Computed values

| Formula | Space group | Case | Functional | Remark | Result |
|---|---|---|---|---|---|
| the aqueous cleavage of the Si-O bond of Si(OH)3-OSi(OH)3 (a cluster model of SiO2) by water (helped by F⁻) | - | 3 further explicit waters, etchant at 1 mol/L, associative path | r2SCAN-D4/SMD//B3LYP-D4 | this method missed its lab check | Gibbs energy barrier at 25 °C (largest rise from the reactants or any minimum reached first) 66.4 kJ/mol; log10 of the Eyring rate per bond in s⁻¹ (25 °C, 1 mol/L of etchant) 1.2 |
| fluorine interstitial in low-density a-InGaZnO4 with a density of 5.24 g cm⁻³ | - | at a site where it rests at charge -1 as a fluoride ion, with F bonded to Ga at 2.18 Å, In at 2.20 Å, In at 2.33 Å, Fermi level at the conduction band minimum, against ½F2 | HISS | a learned potential made the glass; not checked against measurements; one site in one model | formation energy (charge -1) -3.40 eV |
| lithium interstitial in amorphous Al2O3 | - | charge +1, mean over cells | HSE06 on r2SCAN geometries | not checked against measurements; a learned potential made the glass | barrier to migrate 10 Å from its lowest site 1.92 eV |
| ZrCp(NMe2)3 adsorbed on a free monolayer of h-BN | - | coverage 0.74 per nm², intact | rev-vdW-DF2//r2SCAN+rVV10 | not checked against measurements | adsorption energy (negative if bound) -0.63 eV |
| polar orthorhombic (Pca21) Hf0.75Zr0.25O2 with Sr on 3.12% of the cation sites and compensating vacancies on 1.56% of the O sites | - | stress-free, one quasi-random Hf23Zr8SrO63 cell, single domain, axis 1 the long one and 3 along the polarization as counted from fluorite | DFT-HSE06 | not checked against measurements | piezoelectric constant d33 -1.6 pm/V; piezoelectric constant d31 -3.6 pm/V; piezoelectric constant d32 -2.3 pm/V; piezoelectric constant d15 -3.8 pm/V; piezoelectric constant d24 5.3 pm/V; piezoelectric constant d33,f of a clamped film (along c) -3.27 pm/V |
| perovskite (SrTiO3)_4 containing 1 Ti-site Mg and 2 Sr-site La | - | lowest arrangement found, stress-free, space group P1, pseudocubic axes a ≤ b ≤ c, single domain at 0 K and fixed strain | r2SCAN+rVV10 with PBEsol's Born charges and ε∞ | this method missed its lab check; the cell is polar, so this may be a frozen ferroelectric's response; omits the quantum motion that keeps real SrTiO3 non-polar | permittivity between fields of ±1 MV/cm (along c) 116; polarization induced by 1 MV/cm (along c, in the stiffer sense) 9.65 μC/cm²; energy density stored at 1 MV/cm (along c, in the stiffer sense) 4.28 J/cm³; polarization induced by 1 MV/cm (along c, in the softer sense) 10.72 μC/cm²; energy density stored at 1 MV/cm (along c, in the softer sense) 5.55 J/cm³ |
| amorphous In-Ga-Zn oxide (In:Ga:Zn = 1:4:1) | - | In atom (bonded to 6 O at 2.06 to 2.62 Å), defect-free, quenched sample 2 | HSE06 on r2SCAN geometries | such values missed their lab check, which had only other elements; a learned potential made the glass | quadrupole coupling C_Q of ¹¹⁵In -156 MHz |
| monoclinic HfO2 | P21/c | Br on O's site, on the O site with 3 Hf neighbours at a mean 2.08 Å, net spin 0 μB at charge +1 and 1 μB at charge 0 | HISS | such values missed their lab check | vertical photoionization energy (electron release from charge 0) 1.67 eV |
| one Nb atom on free-standing graphene with a divacancy whose 4 rim atoms are replaced by N | - | where it lands | r2SCAN+rVV10 | the spin state depends on the k-mesh | Hirshfeld moment of Nb 1.74 μB; net spin moment 2 μB |
| layered hexagonal (held flat) ZnO with Mg on 50% of the cation sites | - | clamped to the wurtzite phase's (0001) plane at 0% biaxial strain, one quasi-random Zn24Mg24O48 cell | DFT-PBEsol | not checked against measurements | energy relative to the wurtzite film 170.8 meV per formula unit |
| gas-phase reaction SiH2(NEt2)2 + NH3 → SiH2(NH2)(NEt2) + HNEt2 | - | - | transition-state theory on PBE0-D3(BJ) | not checked against measurements; the barrier from the reactants' complex may be much higher | log10 of the rate per molecule in s⁻¹ under 100 Pa of the co-reactant (200 °C) -9.9; log10 of the rate per molecule in s⁻¹ under 100 Pa of the co-reactant (300 °C) -7.8; log10 of the rate per molecule in s⁻¹ under 100 Pa of the co-reactant (400 °C) -6.4 |
| elementary step AlH(CH3)2* + ScBr3* → AlH(CH3)2Br* + ScBr2* on Al/Sc-terminated Al3Sc(111) | - | - | RPBE//rev-vdW-DF2 | the saddle is only one stage's, and another may be higher; DFT didn't follow the whole path | activation barrier from the separately adsorbed reactants 0.84 eV |
| perovskite modification of SrTiO3 | - | (111) film at +3% biaxial strain, space group Cc, pseudocubic axes a ≤ b ≤ c, single domain at 0 K and fixed strain | DFT-PBEsol | the same calculation in r2SCAN+rVV10 missed its lab check; the cell is polar, so this may be a frozen ferroelectric's response; omits the quantum motion that keeps real SrTiO3 non-polar | permittivity between fields of ±1 MV/cm (normal to the film) 61.6; polarization induced by 1 MV/cm (normal to the film, in the stiffer sense) 5.14 μC/cm²; energy density stored at 1 MV/cm (normal to the film, in the stiffer sense) 2.58 J/cm³ |
| surface reaction CCH2CH2CCCHCHC* + O* ⟶ CCHCH2CCCHCHC* + OH* on the Ru(0001) slab | - | - | rev-vdW-DF2 | - | C-H distance in the transition state (breaking bond) 1.56 Å; H-O distance in the transition state (forming bond) 1.16 Å; magnitude of the transition state's imaginary frequency (rigid slab) 1233 cm-1; net Bader charge on the adsorbate in the transition state -2.17 e; zero-point correction to the forward barrier -0.21 eV |
| gas-phase reaction TiCl4(OH2) → TiCl4 + H2O | - | - | PBE0-D3(BJ) | not checked against measurements | bond dissociation enthalpy at 298 K 29.6 kJ/mol; reaction entropy at 298 K and 1 bar 122 J/(mol K) |
| Al3Nb (1 1 0) | I4/mmm | D022 structure, 16.3 Å slab, relaxed in the 1×1 cell, cut between atomic planes 1.35 Å apart, with Al outermost on one side and Nb and Al on the other, on the side cut with Al outermost, for the outermost Al atom | DFT-r2SCAN | r2SCAN probably overstates the clean faces' magnetism | outward displacement from the bulk site -0.12 Å; lateral displacement from the bulk site 0.01 Å; Bader charge -0.14 e; shortest Al-Al distance 2.614 Å |
| SiCl2OC(CH3)(CHC(CH3)(O)) adsorbed on Si-terminated MnP-type RhSi(011) (axes b < a < c) | - | - | RPBE//rev-vdW-DF2 | the same calculation in rev-vdW-DF2 missed its lab check; some starts fell apart, so it may be short-lived | formation energy (against CH4(g), H2O(g), SiH4(g), HCl(g) and H2(g)) 3.76 eV |
| IrY3 | Pnma | r2SCAN structure, axes c < a < b | DFT-HSE06 | - | mean Fermi velocity 2.39 ×10⁵ m/s |
| Σ9 (111)/(-1-15)[1-10] asymmetric tilt grain boundary in rock-salt TiN | - | - | DFT-r2SCAN | not checked against measurements; a lower structure may exist | work of separation 2.69 J/m² |
| Ti solute at the Σ5 (210)[001] STGB in bcc Mo | - | substituting for Mo, 1.13 solute atoms per nm² | PBEsol + Landauer transport | the same calculation in r2SCAN missed its lab check on pure metals' clean boundaries; the solute hardly binds there; the solute's site lies off the boundary plane; may not be converged | specific resistance added to the clean boundary's 0.034 fΩ m²; specific resistance 0.942 fΩ m²; mean electron reflection probability 54.1 %; Landauer conductance per area 0.5746 ×10¹⁵ S/m² |
| aqueous oxidation of the Si-H bond of SiH(SiH3)2-H (a cluster model of silicon) by H2O2 with HF | - | 3 further explicit waters, etchant at 1 mol/L, its parts already together, one-step oxidation | B3LYP-D4/C-PCM | this method missed its lab check; B3LYP-D4 and ωB97M-V disagree, so the saddle may be misplaced | Gibbs energy rise at 25 °C (between the two points that set ωB97M-V's barrier) 125.6 kJ/mol |
| gas-phase reaction BH2(vinyl) → BH + C2H4 | - | - | ωB97M(2)//PBE0-D3(BJ) | not checked against measurements; the saddle lies below the separated products | activation enthalpy at 298 K (one step) 240.9 kJ/mol |
| polar orthorhombic (Pca21) ZrO2 with Ca on 3.12% of the cation sites and compensating vacancies on 1.56% of the O sites | - | (001) film at -2% biaxial strain, one quasi-random Zr31CaO63 cell, single domain, axis 1 the long one and 3 along the polarization as counted from fluorite | DFT-r2SCAN | not checked against measurements | elastic constant C44 85 GPa; elastic constant C55 87 GPa; elastic constant C66 127 GPa |
| amorphous oxide with a metal composition of In:Ga:Zn = 3:1:2 | - | Ga atom (bonded to 4 O; 3.77 Å from the defect) at an O vacancy holding one H (charge +1; as H on metal; the missing O was bonded to 3 In; nearest metals In at 2.1 Å, In at 2.2 Å, In at 2.6 Å, Zn at 3.3 Å and Zn at 3.5 Å) | DFT-r2SCAN | such values missed their lab check; a learned potential made the glass | quadrupole coupling C_Q of ⁷¹Ga 24.5 MHz; field-gradient asymmetry η 0.60 |
| gas-phase dissociative electron attachment e⁻ + MoCl5(NHMe) → MoCl4(NHMe) + Cl⁻ | - | - | B2GP-PLYP-D3(BJ)//ωB97X-D3(BJ) | not checked against measurements | thermochemical threshold energy at 0 K -1.85 eV |
| 3L-MoS2 in the AbA/BcB/CaC configuration | - | sites lettered from the bottom, anions in capitals, in an applied vertical field D/ε0, positive upward, atoms held fixed, steps are vacuum above minus below, without the applied field's own drop | DFT (LDA) | not checked against measurements | electrostatic potential step at -2 V/nm -3290.7 mV; electrostatic potential step at -1 V/nm -1728.0 mV; electrostatic potential step at -0.4 V/nm -792.1 mV; electrostatic potential step at 0 V/nm -168.0 mV; electrostatic potential step at 0.4 V/nm 455.9 mV; electrostatic potential step at 1 V/nm 1391.9 mV |
| pristine iridium (111) substrate | - | surface Ir atom (bonded to 9 Ir, and to F of the adsorbate; 0.1 Å above the adsorbate-free surface's top heavy atom) beside adsorbed atomic F, coverage 0.98 per nm² | r2SCAN ΔSCF on r2SCAN+rVV10 geometries | its lab check passed, but had no case like this | core-level Ir 4f7/2 binding energy (from the Fermi level, calibrated to one measured line) 60.93 eV; core-level Ir 4f7/2 binding-energy shift (relative to the substrate's own line) 0.13 eV; initial-state part of the Ir 4f7/2 shift (relative to the substrate's own line) 0.13 eV; final-state (screening) part of the Ir 4f7/2 shift (relative to the substrate's own line) 0.00 eV |
| gaseous CH3OC(O)CCH2 | - | - | ωB97M-V//ωB97X-D3(BJ) | not checked against measurements | adiabatic electron affinity 1.73 eV |
| the gas-phase reaction cyclo[C(CH(CH3)2)CH2CH2C(CH3)CHCH] → cyclo[C(C(CH3)2)CH2CHC(CH3)CHCH] + H2 | - | - | optB88-vdW//PBE0-D3(BJ) | not checked against measurements | reaction enthalpy at 298 K 82.3 kJ/mol |
| the reaction SiBr3I* → SiBr2I* + Br* on Si-terminated C54-TiSi2(111) | - | - | optB88-vdW//rev-vdW-DF2 | the same calculation in rev-vdW-DF2 missed its lab check | activation barrier from the adsorbed reactant 0.33 eV; energy of the transition state relative to the gas-phase reactant -0.30 eV |
| gas-phase dissociation ReO3Me⁺ (rearranged) → ReO2Me + O⁺ | - | - | ωB97M-V//ωB97X-D3(BJ) | not checked against measurements | dissociation energy at 0 K 9.91 eV |
| reaction CaO(g) → Ca(g) + O(g) | - | - | ωB97M-V//ωB97X-D3(BJ) | not checked against measurements | bond dissociation energy at 0 K 3.87 eV |